[BEEF-vdW] Li6AsBi in P-6m2: ΔHf = -0.58 eV/atom
[PET-OMat-S (machine-learned potential)] V2MoSe6 in P-1 (remark: doubtful: it includes the strain energy of another functional's geometry): ΔHf = -0.62 eV/atom
[DFT-r2SCAN] AgHg2GaSe3S in Cm: ΔHf = -0.39 eV/atom
[N12] LaGe4C4 in P-6m2: ΔHf = 0.72 eV/atom
[DFT-r2SCAN] WGeSi2O8 in P3: ΔHf = -2.14 eV/atom
[DFT-HSE06] NiS2F2 in C2/m (remark: doubtful: it includes the strain energy of another functional's geometry): ΔHf = -1.08 eV/atom
[r²SCAN-L] Nb3Sn2 in P4/mbm (remark: doubtful: it includes the strain energy of another functional's geometry): ΔHf = 0.08 eV/atom
[DFT-HSE06] Ta3Co7FeAl in P3m1: ΔHf = -0.15 eV/atom
[DFT-PBEsol] CoAlSn in Pnma: ΔHf = -0.28 eV/atom
[DFT-r2SCAN] HgSnS in P3m1: ΔHf = -0.22 eV/atom
[SevenNet-0 (machine-learned potential)] Y3BiO7 in Cmcm: ΔHf = -2.74 eV/atom
[RPA@r²SCAN] Rh7Sn in Fm-3m (remark: doubtful: it includes the strain energy of another functional's geometry): ΔHf = -0.15 eV/atom
[PET-OMat-S (machine-learned potential)] W2MoAl7Co in Cm: ΔHf = -0.16 eV/atom
[BLYP] La3LuIn4 in P4/mmm (remark: doubtful: it includes the strain energy of another functional's geometry): ΔHf = -0.36 eV/atom
[DFT-r2SCAN] PtAu2InBi in P3m1: ΔHf = -0.01 eV/atom
[TM] MoAl3 in P63/mmc (remark: doubtful: it includes the strain energy of another functional's geometry): ΔHf = -0.15 eV/atom
[PET-OMat-S (machine-learned potential)] TiVGe2Si2 in F222: ΔHf = -0.37 eV/atom
[DFT-PBEsol] Cu5AgP in P4/mmm: ΔHf = 0.01 eV/atom
[vdW-DF] Mg2CuAlSe4 in I-42m: ΔHf = -1.04 eV/atom
[PET-OMat-S (machine-learned potential)] KMn4As3 in P4/mmm (remark: doubtful: it relaxed to a cell whose proportions differ from the given one's by over 8%): ΔHf = -0.23 eV/atom
[SevenNet-l3i5 (machine-learned potential)] Ru4Pd5 in I4/mmm: ΔHf = 0.13 eV/atom
[DFT-r2SCAN] In3Al2AsSb4 in C2: ΔHf = -0.29 eV/atom
[DFT-r2SCAN] In7GaP2As6 in Pmm2: ΔHf = -0.38 eV/atom
[PET-OMat-S (machine-learned potential)] NbRh2 in Fd-3m: ΔHf = -0.20 eV/atom
[vdW-DF-cx] Ba2Ag4Sn3Pb in P-4m2 (remark: doubtful: it includes the strain energy of another functional's geometry): ΔHf = -0.40 eV/atom
[DFT-r2SCAN] Zr10MnW in P-1: ΔHf = 0.08 eV/atom
[optPBE-vdW] Y2RuZnC in P4/mmm: ΔHf = -0.49 eV/atom
[DFT-r2SCAN] UPt2In in I4/mmm: ΔHf = -0.77 eV/atom
[RPA@PBEsol] L12 Pt3Ag in Pm-3m (remark: doubtful: it includes the strain energy of another functional's geometry): ΔHf = 0.02 eV/atom
[DFT-PBEsol] CoPt2Fe in P4/mmm: ΔHf = -0.14 eV/atom
[rSCAN] ordered Ta0.75Nb0.25Mo in P4/mmm (remark: doubtful: it includes the strain energy of another functional's geometry): ΔHf = -0.17 eV/atom
[vdW-DF3-opt1] SrPtCuZn in R3m: ΔHf = -0.49 eV/atom